Simulation summary

With r²SCAN+rVV10, we obtain for a slab model of the orthorhombic Pca21 HfO2 (101) surface (free-standing, 8 cation layers) (c-axis polarization, 3 HF added to each side of the slab, in-plane cell area 36 Å²) (remark: not checked against measurements; includes the effect of the field from its faces' net charge; it may have no barrier to the lower form; only metastable) an excess stress per surface in the direction of the 5.01 Å cell edge (positive values tensile) of -1.02 N/m, a half the slab's total excess 2D stress perpendicular to the 5.01 Å lattice vector (tensile positive) of -0.48 N/m and a magnitude of the excess shear stress per face along the 5.01 Å cell edge of 0.34 N/m.